r2SCAN+rVV10 gives Sr3In2Bi3 (Cmcm) a nearest neighbours (In–Bi) of 3.09 Å, a nearest neighbours (Sr–Bi) of 3.40 Å and a nearest neighbours (Sr–In) of 3.43 Å.
r2SCAN+rVV10 gives C$_{18}$H$_{12}$FNO$_{3}$ (P$\bar{1}$, #2) a nearest neighbours (C–H) of 1.08 Å, a nearest neighbours (C–O) of 1.22 Å, a nearest neighbours (C–C) of 1.36 Å, a nearest neighbours (C–F) of 1.36 Å and a nearest neighbours (C–N) of 1.41 Å.
r2SCAN predicts that Rb$_{2}$LuSi$_{4}$O$_{10}$F (P2$_{1}$/m, #11) has a nearest neighbours (Si–O) of 1.58 Å, a nearest neighbours (Lu–F) of 2.16 Å and a nearest neighbours (Rb–O) of 2.90 Å.
r2SCAN+rVV10 gives Cd2MnSe3 (Cc) a nearest neighbours (Mn–Se) of 2.52 Å and a nearest neighbours (Cd–Se) of 2.64 Å.